Calculated properties

(OH + H)/Si(100)-(2×1) with one pair on every dimer and all pairs oriented alike along the row, band of the antisymmetric C-H stretch of CH3 bonded to C (6 modes per cell) at the reacting site after the step O-H* + Hf(NEtMe)4 → O-Hf(NEtMe)3* + HNEtMe, 1.2 nm² cell
functional: PBEsol
remark: not checked against measurements; the product may have lower forms; rough, from few k-points
in-plane infrared intensity Ix + Iy per cell: 100 km/mol